Calculated properties

Within HSE06, monoclinic Al10InZn (C2/m) (remark: doubtful: it includes the strain energy of another functional's geometry) is found to have a ΔH_mix relative to ZnAl5 (Cmmm) and InAl5 (Cmmm) of 8.825 meV per atom.